DFT results

La1 P1 Pt1 Rh1 in P4/nmm; r2SCAN; mean net atomic charge of La from Bader analysis 1.62 e; mean net atomic charge of Rh from Bader analysis -0.26 e; mean net atomic charge of Pt from Bader analysis -1.02 e; mean net atomic charge of P from Bader analysis -0.34 e
Ba1 O8 P2 Th1 in C2; r2SCAN; mean net atomic charge of Ba from Bader analysis 1.71 e; mean net atomic charge of Th from Bader analysis 2.93 e; mean net atomic charge of P from Bader analysis 3.86 e; mean net atomic charge of O from Bader analysis -1.55 e
Cu1 S1 Sr1 Te2 Y1 in Cmcm; r2SCAN+rVV10; mean net atomic charge of Sr from Bader analysis 1.50 e; mean net atomic charge of Y from Bader analysis 1.89 e; mean net atomic charge of Cu from Bader analysis 0.26 e; mean net atomic charge of Te from Bader analysis -1.17 e; mean net atomic charge of S from Bader analysis -1.31 e
Ti5Fe4Al in P4/mmm; r2SCAN; mean net atomic charge of Ti from Bader analysis 1.16 e; mean net atomic charge of Fe from Bader analysis -1.26 e; mean net atomic charge of Al from Bader analysis -0.77 e
Cl12 Mo1 Se2 in Fdd2; r2SCAN+U+rVV10; mean net atomic charge of Mo from Bader analysis 2.00 e; mean net atomic charge of Se from Bader analysis 1.33 e; mean net atomic charge of Cl from Bader analysis -0.39 e
La1 Mg1 Te3 Tl1 in Cmcm; r2SCAN+rVV10; mean net atomic charge of Tl from Bader analysis 0.54 e; mean net atomic charge of La from Bader analysis 1.73 e; mean net atomic charge of Mg from Bader analysis 1.58 e; mean net atomic charge of Te from Bader analysis -1.28 e
C₅H₅N₃O₄ in P2₁/c; r2SCAN+rVV10; mean net atomic charge of C from Bader analysis 0.94 e; mean net atomic charge of H from Bader analysis 0.21 e; mean net atomic charge of O from Bader analysis -0.86 e; mean net atomic charge of N from Bader analysis -0.76 e
K2B2S5 in Pnma; r2SCAN+rVV10; mean net atomic charge of K from Bader analysis 0.84 e; mean net atomic charge of B from Bader analysis 1.77 e; mean net atomic charge of S from Bader analysis -1.04 e
Cr1 Ni1 Rb2 Se4 in Fddd; r2SCAN+rVV10; mean net atomic charge of Rb from Bader analysis 0.81 e; mean net atomic charge of Ni from Bader analysis 0.49 e; mean net atomic charge of Cr from Bader analysis 1.15 e; mean net atomic charge of Se from Bader analysis -0.82 e
β-NaFeO2-type magnesium silicon nitride; r2SCAN; mean net atomic charge of Mg from Bader analysis 1.70 e; mean net atomic charge of Si from Bader analysis 3.17 e; mean net atomic charge of N from Bader analysis -2.44 e
Ag2 Ba1 S4 Zr1 in I222; r2SCAN+rVV10; mean net atomic charge of Ag from Bader analysis 0.36 e; mean net atomic charge of Ba from Bader analysis 1.53 e; mean net atomic charge of Zr from Bader analysis 2.09 e; mean net atomic charge of S from Bader analysis -1.08 e
Ag1 Ca2 Sr1 in P4/mmm; r2SCAN; mean net atomic charge of Sr from Bader analysis 0.73 e; mean net atomic charge of Ca from Bader analysis 0.60 e; mean net atomic charge of Ag from Bader analysis -1.92 e